DFT results

BaLu2O4 in Pnma | r²SCAN | formation energy -3.58 eV per atom
Y2HgO4 in C2/m | r²SCAN | lattice thermal conductivity in its best direction at 300 K by the Boltzmann equation in r2SCAN 5.40 W/(m K)
BaCaSi(001) surface in Pnma | r2SCAN+rVV10 | surface energy 0.72 J/m²
zinc-blende gallium phosphide in F-43m | r²SCAN | shear modulus 58 GPa | Young's modulus 142 GPa [lab value: shear modulus 56.5 GPa, Young's modulus 142.9 GPa (zincblende, isotropic polycrystal average)]
FeRh4Si2 in R-3m | r²SCAN | ratio of the second-greatest to the greatest of the three principal plasma energies 1 | share of sunlight that a flat surface absorbs 45 % | transmittance of daylight through a film 10 nm thick 19 % | plasmonic quality −ε1/ε2 at 633 nm 0.00 | reflectance at 633 nm 54 % | contrast of the reflectance between polarisations at 633 nm 4 points
Nb3Te4(12-30) surface in P6_3/m | r2SCAN+rVV10 | surface energy 0.78 J/m²
Li2Fe3F8 in P4332 | r2SCAN+U | shear modulus 20 GPa | Young's modulus 53 GPa
Ge2VO6 in C2/c | r2SCAN+U | volume 12.6 Å³ per atom
Ti2PbSi3 in Pmmn | r²SCAN | shear modulus 54 GPa | Young's modulus 137 GPa
LaZn3As3 in Pnma | HSE06 | calculated least direct gap 0.60 eV
Hf2NbMn3 in P63/mmc | r²SCAN | density 10.13 g/cm³ | energy above competing phases 27 meV/atom | cohesive energy 4.92 eV/atom | states at Fermi level 0.80 per eV per atom
Ba4Pt3O9 in P1, start: r²SCAN | G0W0@r2SCAN | least direct gap by G0W0 from r2SCAN 3.91 eV | excess of the least direct gap over the band gap by G0W0 from r2SCAN 0.10 eV